Simulation summary

compound & symmetry & case & functional & result \\
\hline
YGaAl$_2$ & P4/mmm & Sn-on-Al substitution (SnAl), on 1 of 16 sublattice sites & DFT (LDA) & DOS within ~0.4 eV of E$_F$ 0.359 states/eV per atom \\
Nb$_4$InC$_2$O & P$\bar{6}$m2 & neutral vacant Nb site (VNb) (6-fold site), 32-atom simulation cell, with respect to the elemental phases & DFT-r2SCAN & ΔE$_f$ 0.67 eV \\